Q: What does r2SCAN give for an O atom (bonded to 3 Ga and 1 Zn; to 2 Ga and 1 Zn without the defect; 3.96 Å from the defect) at interstitial H (charge +1; as a hydroxyl; nearest metals Zn at 2.4 Å, Ga at 2.4 Å, Ga at 2.6 Å, Zn at 2.6 Å and Ga at 2.8 Å) in amorphous Ga-Zn-O with Ga:Zn = 2:1 (remark: not checked against measurements; a learned potential made the glass; includes a lasting rearrangement of the glass; without the cell's charged background, about 0.2 eV higher per unit of positive charge; with the core hole its sign may differ)?
A: The O 1s binding energy shift without final-state effects, relative to the O average in the defect-free film is 0.28 eV and the initial-state O 1s core-level shift (CLS) from the same atom's binding energy in the pristine structure is 0.17 eV.

Q: What does r2SCAN give for F on O's site next to interstitial H in HfZrO4 [Pc] (on the O site with 1 Hf + 2 Zr neighbours at a mean 2.11 Å, net spin 1 μB at charge -1 and 0 μB at charge -2) (remark: one charge is never the lowest (negative U))?
A: The configuration coordinate displacement ΔQ for the -1/-2 transition is 8.46 amu^½ Å and the largest atomic displacement between the -1 and -2 charge states is 0.97 Å.

Q: What does harmonic transition-state theory on rev-vdW-DF2 give for the reaction Ti(C6H6)2* → Ti(C6H6)* + C6H6* on Si-terminated C54-TiSi2(111) precovered with 1.7 C6H6 per nm² (1.82 nm² cell) (remark: this method missed its lab check on clean surfaces' barriers; the path may rise further; only an estimate, as no saddle converged; may be too fast, as any rise to the separated fragments isn't counted)?
A: The log10 k_fwd (s⁻¹) at 200 °C is 4.0, the log10 k_fwd (s⁻¹) at 300 °C is 5.7 and the log10 k_fwd (s⁻¹) at 400 °C is 6.9.

Q: What does DD-RSH-CAM give for Cd substituting for Mg in MgAl2O4 spinel [Fd-3m]?
A: The emission FWHM at 300 K for electron capture in charge state +1 is 0.81 eV.

Q: What does r2SCAN give for an O atom (bonded to 1 Ga and 3 Zn; 3.50 Å from the defect) at interstitial H (charge -1; as a hydroxyl; nearest metals Zn at 2.2 Å, Zn at 2.3 Å, Zn at 2.3 Å, Zn at 2.4 Å and Zn at 2.5 Å) in amorphous Ga-Zn-O with Ga:Zn = 1:5 (remark: such values missed their lab check; a learned potential made the glass; it may ionize in a larger cell; metals trap two of the electrons, and in HSE06 such forms are almost never as stable as charge +1)?
A: The ¹⁷O QCC (C_Q) is -2.45 MHz and the quadrupolar asymmetry is 0.69.

Q: What does CCSD(T)//ωB97X-D3(BJ) give for the gas-phase ion-pair formation e⁻ + BH(iPr)2 → BH(iPr)⁺ (rearranged) + iPr⁻ + e⁻ (remark: not checked against measurements)?
A: The thermodynamic threshold energy at 0 K is 11.07 eV.

Q: What does PBEsol give for one adsorbed Sn atom on an Cu(111) substrate (remark: the same calculation in r2SCAN+rVV10 missed its lab check on metal adatoms)?
A: The adsorption energy referenced to the isolated gas-phase atom (negative if bound) is -3.710 eV.

Task: estimate the rev-vdW-DF2 result for the reaction Si3H8* + Cl* → SiH3SiH2SiH2* + HCl* on Si-terminated NbSi2(10-12) precovered with 9.1 Cl per nm² (1.53 nm² cell) (remark: this method missed its lab check on clean surfaces' barriers; the layer has a lower arrangement that the search missed; the barrier may be too high, as the path starts above the reactants' lowest state; the surface itself rearranges; the search may have missed a lower arrangement of the layer; may include a further rebuilding of the surface; it binds differently on the clean surface).
Answer: coverage-induced shift of the transition-state energy from its clean-surface value, both relative to the gas phase 1.83 eV